Computed values

r2SCAN predicts that Sc4Al3N7 (R-3m, #166) (R-3m ordered phase, 14% dissimilar pairs) has a total energy with respect to the R-3m configuration with 29% unlike-atom pairs of 4.301 meV per atom.
PET-OMat-S (machine-learned potential) gives Pb7S4Se3 (R-3m) (R-3m order with 14% unlike pairs) a total energy with respect to the R-3m configuration with 29% unlike-atom pairs of -0.386 meV per atom.
LDA predicts that Sc4In3N7 (R3m, #160) (remark: doubtful: it includes the strain energy of another functional's geometry) has a total energy with respect to the R-3m configuration with 29% unlike-atom pairs of -0.582 meV per atom.